Calculated properties

- polar orthorhombic (Pca21) HfO2 with La on 12.5% of the cation sites and compensating vacancies on 3.12% of the O sites, with the dopants filling adjacent cation planes in turn, normal to the polar phase's a axis, stress-free, Hf28La4O62 cell, uniform polarization reversal through the tetragonal structure: r2SCAN+rVV10 (remark: not checked against measurements; the tetragonal structure is distorted; the reversed state isn't stable) activation energy to reach the tetragonal phase 45.2 meV per formula unit